{"compound": "bare TiN(100) surface", "system": "O atom (bonded to C, and to Ti of the surface; O-C 1.17 Å, O-surface Ti 2.45 Å; one of 3 alike) of intact adsorbed W(CO)6, adsorbed at an areal density of 0.86/nm²", "method": "PBEsol ΔSCF on r²SCAN+rVV10 geometries", "remark": "its lab check passed, but had no case like this", "O 1s BE (vs. EF, one-point calibration to experiment) [eV]": 533.28}